Computed values

With r²SCAN on HSE06 geometries, we obtain for the S–Ti complex (S_O–Ti_Hf) in monoclinic HfO2 (charge -1, spin 1/2, on the O site with 3 Hf at a mean 2.08 Å, about C1 symmetry, nucleus: S with 1 Ti at 2.31 Å and 2 Hf at 2.40 to 2.49 Å, part of the defect, 2.31 Å from the atom with the most spin) a quadrupole coupling eQVzz/h of ³³S of -4.44 MHz and a net spin on the atom (in its Voronoi cell) of 0.015 electrons. Calculations on the Li–S complex (Li_Ga–S_O) in β-Ga2O3 (charge +1, spin 1/2, on the Ga site with 4 O at a mean 1.84 Å and the O site with 3 Ga at a mean 1.91 Å, about C1 symmetry, nucleus: S with 1 O at 1.59 Å, 1 Ga at 2.38 Å and 1 Li at 2.47 Å, part of the defect and with the most spin) with r²SCAN on HSE06 geometries (remark: this charge is never the stable one) yield a quadrupole coupling eQVzz/h of ³³S of 44.5 MHz and a net spin on the atom (in its Voronoi cell) of 0.627 electrons. With PBEsol on HSE06 geometries, we obtain for F on O's site next to S on O's site in α-quartz SiO2 (P3221) (charge 0, spin 1/2, about C1 symmetry, nucleus: S with 2 Si at 2.07 to 2.11 Å, part of the defect, 2.11 Å from the atom with the most spin) (remark: this charge is never the stable one) a quadrupole coupling eQVzz/h of ³³S of 20.5 MHz and a net spin on the atom (in its Voronoi cell) of 0.134 electrons.